First-principles data

formula  symmetry  system  functional  remark  result
Cu2ZnIn2S5  C2221  elements: metals  HSE06  -  energy cost of the most favourable interchange of two atoms of different species 0.28 eV
1T-chromium diselenide  -  -  optB88-vdW  -  net spin moment 0.74 Bohr magnetons per atom
dinickel boride  I4/mcm, tetragonal  temperature: 1600  PET-MAD, by classical dynamics at 300 K  -  linear expansion coefficient α at room temperature from uMLIP molecular dynamics 13.7 ppm/°C
BaHo2O4  Pnma, orthorhombic  -  r2SCAN  -  hydrogenic donor ionization energy ED 45.1 meV; donor Bohr radius 8.8 Å; static dielectric constant for point-charge screening 17.8
YTe2S  Cmcm, orthorhombic  -  r2SCAN+D4  -  computed band gap of the free-standing monolayer 0.00 eV
YMoO3  Pnma  (010) surface, on: cation  r2SCAN+U  with the H2O split  E_ads(H2O) on a metal or metalloid ion -1.96 eV; ΔΔE_ads(H2O − NH3) at a metal/metalloid ion site -0.65 eV
Ca4CoO6  R-3c  (11-20) surface, on: anion, u: Co 4.6  r2SCAN+U with 4.6 eV on Co  -  anion-site hydrogen adsorption energy ΔE_ads -2.00 eV
LiGe3SbTe5(10-17) slab  R3m, rhombohedral  -  r2SCAN  perhaps lowered by a distortion  surface energy γ 0.24 J m⁻²
zincblende beryllium polonide  F-43m, cubic  -  the study of doping limits (r2SCAN+rVV10, against HSE06's band edges)  -  depth of the n-type pinning level below the bottom of the conduction band 0.96 eV; p-type doping limit above the VBM -0.93 eV
Cu2SiO4  I41/amd, tetragonal  -  r2SCAN  -  bulk modulus K 108 GPa
Hf4PdCu(100) slab  Cmmm, orthorhombic  -  r2SCAN  -  work function Φ 3.88 eV
BiScSe3  P21/m  -  an optimally tuned hybrid with spin-orbit coupling  -  computed energy band gap 0.97 eV
HfSe5  Cmcm, orthorhombic  -  r2SCAN+D4  -  E_form -0.75 eV/atom
Ba2Ga3Ge(310) slab  Pmm2, orthorhombic  -  r2SCAN+rVV10  -  surface energy γ 0.90 J m⁻²
Ba2Fe6O11  Pnnm, orthorhombic  -  r2SCAN  -  E_form -2.04 eV/atom
Ho3Co4Ga4(111) slab  I-43m, cubic  no spin  r2SCAN  -  surface energy γ 1.75 J m⁻²
Hg3SeS2  Cc  (010) surface  r2SCAN  -  surface energy γ 0.20 J m⁻²
CaCu2Ge2(103) slab  I4/mmm, tetragonal  -  r2SCAN  -  surface energy γ 0.94 J m⁻²
monoclinic LaTaO4  P21/c  -  DD-r2SCANH with spin-orbit coupling  -  computed energy band gap 5.82 eV
disodium hexatitanate  C2/m, monoclinic  point defect V_O^0  r2SCAN  -  change in net spin moment caused by a single vacancy 0.00 μB
Ho8PtCu8Pb7  Fmm2, orthorhombic  -  r2SCAN  -  E_form -0.49 eV/atom
Ta4AlGe  I422, tetragonal  -  r2SCAN  -  ρ 13.53 g/cm3; decomposition energy (negative if stable) 43 meV/atom; cohesion energy 6.86 eV/atom; DOS(EF) 0.53 per eV per atom
ThPtGa  P-62m, hexagonal  -  r2SCAN  -  net spin moment 0.00 Bohr magnetons per atom
LuBi3O6  R-3, rhombohedral  -  HSE06  -  computed minimum direct band gap 3.68 eV; ρ 8.68 g/cm3; decomposition energy (negative if stable) 66 meV/atom
okayamalite (Ca2SiB2O7)  -  -  r2SCAN, of the electrons alone, at long wavelengths  -  Δn 0.003; n 1.730
Fe2Ni3  I4/mmm, tetragonal  -  r2SCAN+rVV10  -  weighted surface energy of the Wulff shape 2.78 J m⁻²; percentage area of the main crystallographic form in the equilibrium habit 38 %; equilibrium morphology flatness 1.022; elongation of the equilibrium morphology 1; sphericity of the Wulff shape 0.96; ΔEf (5 nm particle) 0.153 eV/atom
Be16OTe8S7  I-4, tetragonal  -  r2SCANh  -  V/N 17.4 Å^3/atom
Ti3Se4(10-10) slab  P63/m, hexagonal  -  PBEsol  -  surface energy γ 0.81 J m⁻²
Sc7W12ReO48  P1  -  r2SCAN  -  ρ 4.64 g/cm3; decomposition energy (negative if stable) 27 meV/atom; cohesion energy 6.61 eV/atom
Ba2NiRh(0001) slab  R3m, rhombohedral  -  r2SCAN+rVV10  -  surface energy γ 0.29 J m⁻²
Y2Co15Ga2(11-23) slab  R-3m, rhombohedral  -  r2SCAN  -  surface energy γ 2.00 J m⁻²
Ba2Ag5Al5  Amm2  -  r2SCAN  -  net spin moment 0.00 Bohr magnetons per atom